DFT results

AgNaK4Cl6 (space group #65); PET-OMat-S (machine-learned potential); modulus of rigidity (Hill average): 9.22 GPa; Hill-averaged Young's modulus: 23.55 GPa; frequency of the highest optical mode at Γ in the computed cell: 198.7 cm^-1; Poisson's ratio from the Hill-averaged bulk and shear moduli: 0.278; longitudinal wave speed cL in a polycrystal: 3.561 km/s; polycrystalline shear wave velocity: 1.975 km/s
BiSb3Te6, neutral Sb-on-Te antisite (site 4 of 6) in a sheet, 20-atom cell, from the pure elements; SCAN (remark: doubtful: it includes the strain energy of another functional's geometry); energy of formation: 1.02 eV
Co7Hf4Ge6 (space group #229), neutral Hf antisite on the Co site (6-fold site), 34-atom cell; r2SCAN; density of states within about 0.4 eV of the Fermi energy: 0.455 states/eV per atom
Li2TaNbO6 (space group R3), neutral Li vacancy (site 1 of 2), 40-atom cell; PBE; cell spin magnetic moment: 1 μ_B; max. atomic spin moment ms: 0.059 μ_B